First-principles data

## Cl occupying the oxygen site in a-InGaZnO4, avg. over sites
HSE06 hybrid DFT results
remark: a learned potential made the glass; not checked against measurements; some of its traps are shallow in r2SCAN, and may ionise in a larger cell
(−1/+1) thermodynamic transition level below the conduction band edge: -0.67 eV